First-principles data

| crystal | symmetry | case | method | result |
|---|---|---|---|---|
| MgZrIrRh | No. 216 | at the lattice parameters of MgTiIrRh | PBEsol | lowest zone-center optical phonon frequency (negative if imaginary) 190.2 cm-1; electron-phonon coupling constant λ 0.057; electronic mean free path ℓ at 300 K 47.88 nm |
| Hf2Ta2CN2 | No. 44 | - | PBEsol | lowest zone-center optical phonon frequency (negative if imaginary) 120.0 cm-1 |
| VMoPtNi | No. 47 | - | PBEsol | lowest zone-center optical phonon frequency (negative if imaginary) 122.8 cm-1; electron-phonon coupling constant λ 0.529; electronic mean free path ℓ at 300 K 5.241 nm |
| WTaPd4 | No. 123 | - | PBEsol | lowest zone-center optical phonon frequency (negative if imaginary) 63.78 cm-1; phonon-limited in-plane resistivity ρ_ab at 300 K 9.984 micro-ohm cm; c-axis ρ_e-ph at 300 K 18.89 micro-ohm cm; electron-phonon coupling constant λ 0.424; electronic mean free path ℓ at 300 K 8.206 nm |